Calculated properties

crystal, space group, functional, result
YAg(SO4)2, "P21/m, no. 11", DFT (r2SCAN), heat of formation -1.94 eV per atom
MgPd2Te, P4/mmm, DFT (r2SCAN), mean atoms-in-molecules (AIM) charge on Mg 1.63 e; mean atoms-in-molecules (AIM) charge on Pd -0.63 e; mean atoms-in-molecules (AIM) charge on Te -0.37 e
Ba2RhPt4Sb3, P-4m2, DFT (r2SCAN), barium electric field gradient (V_zz) -1.52 ×10²¹ V/m²; EFG asymmetry parameter η at the Ba site 0.54; abs(C_Q) for Ba 8.69 MHz; Ba NQR frequency ν_NQR (highest line) 4.55 MHz; rhodium electric field gradient (V_zz) 5.88 ×10²¹ V/m²; EFG asymmetry parameter η at the Rh site 0.00
La2H2ICl3, P3m1, r²SCAN shifted to the HSE06 gap + spin-orbit coupling, n_o(589 nm) 2.10; RI at 589 nm (along c) 1.99